Computed values

Within optB88-vdW//rev-vdW-DF2, H2* on Ru(0001) at an acac precoverage of 2.5 nm⁻² (1.59 nm² cell, acac: acetylacetonate) (remark: the same calculation in rev-vdW-DF2 missed its lab check on clean surfaces; it may split as it lands; the clean surface's cell may differ in width) is found to have a change in adsorption energy from the clean surface (positive if weaker) of -0.02 eV.
Within rev-vdW-DF2, Cp adsorbed on Mo(110) precovered with 11.4 O per nm² (slab cell with a surface area of 1.75 nm²) (remark: this method missed its lab check on clean surfaces; the layer has a lower arrangement that the search missed; the clean surface's cell may differ in width) is found to have a change in adsorption energy from the clean surface (positive if weaker) of 0.93 eV.
Within RPBE//rev-vdW-DF2, Cu(hfac)2 adsorbed on Al-terminated θ-CuAl2(001) precovered with 1.1 hfac per nm² (1.83 nm² cell, hfac: hexafluoroacetylacetonate) (remark: the same calculation in rev-vdW-DF2 missed its lab check on clean surfaces; the surface itself rearranges; the layer rearranges into a higher form than its reference, and a lower one may exist; it may split as it lands) is found to have a change in adsorption energy from the clean surface (positive if weaker) of 1.59 eV.
atomic O on Cp-precovered Rh(111) (1.3 Cp/nm²) (slab cell with a surface area of 1.57 nm²) was studied in r2SCAN+rVV10//rev-vdW-DF2 (remark: the same calculation in rev-vdW-DF2 missed its lab check on clean surfaces; the slab's lower magnetic state isn't used; the clean surface's cell may differ in width), where its change in adsorption energy from the clean surface (positive if weaker) equals 0.01 eV.